We ran r2SCAN+rVV10 on the reaction C2F3O* → CF3* + CO* at a full inhibitor layer of CF3COOH (bound by CF3COOH → C2OF3* + O* + ½ H2; 3.9 per nm²) on clean Mo(110) surface (1.54 nm² supercell) and found that its interatomic C–C distance at the TS for a bond that breaks is 2.16 Å, its lower bound for the imaginary normal-mode frequency of the first-order saddle point is 241 1/cm and its zero-point vibrational energy correction to the reaction barrier is -0.06 eV. We ran HSE06 on r2SCAN geometries on an H atom (neighbours Ga at 1.77 Å (which has 4 O), Ga at 1.94 Å (4 O); nearest O at 1.54 and 2.28 Å) at interstitial H (charge 0; as H on metal; nearest metals Ga at 1.8 Å, Ga at 1.9 Å, Ga at 2.4 Å, Ga at 2.9 Å and Ga at 3.0 Å) in amorphous Ga2O3 (remark: a learned potential made the glass; the structure isn't a minimum in HSE06; this form is never the stable one in HSE06) and found that its site-projected s spin magnetisation (PAW sphere) is 0.216 electrons.